Computed values

Formula & Space group & Functional & Permittivity at 633 nm (ε1) & Permittivity at 633 nm (ε2) \\
\hline
Ni$_4$AgZn$_5$ & P4/mmm & r2SCAN meta-GGA & -8.9 & 12 \\
LaPt$_2$Au$_3$ & Imm2 & r2SCAN meta-GGA & 1.9 & 24 \\
VFeCoSn & F-43m & r2SCAN meta-GGA & -0.07 & 25 \\
Nb$_6$IrGa & Pm-3 & r2SCAN meta-GGA & -11 & 34 \\
AgIn2S4 & Fd-3m & r2SCAN meta-GGA & 3.3 & 1.5 \\
TiMnCu4Al2 & P4/mmm & r2SCAN meta-GGA & 2.3 & 16 \\
Ca$_3$Pd$_8$Ga & R3m & r2SCAN meta-GGA & -6.1 & 17 \\
LaMg$_2$Rh$_2$ & I4/mmm & r2SCAN meta-GGA & -1.2 & 21 \\
ordered Ba$_{0.5}$Sr$_{0.5}$Ni$_2$Ge & P-6m2 & r2SCAN meta-GGA & -0.28 & 9.5 \\
ordered Sr$_{0.5}$Ca$_{0.5}$IrSi & P4mm & r2SCAN meta-GGA & 1.1 & 13 \\
YPd$_2$Zn$_3$ & P6/mmm & r2SCAN meta-GGA & -11 & 8.6 \\
La$_6$Sb$_3$Se$_2$S & C2/m & r2SCAN+rVV10 & 6.9 & 5.3 \\
Ca$_2$PdGe$_2$ & C2/m & r2SCAN meta-GGA & 7.1 & 11 \\
HfNbAg$_2$Ge$_4$ & P4mm & r2SCAN meta-GGA & 1.2 & 30 \\
Sc$_5$Ir$_4$Sn & P4/mmm & r2SCAN meta-GGA & -6.9 & 18 \\
PrRh2Si2 & I4/mmm & r2SCAN meta-GGA & -2.2 & 16 \\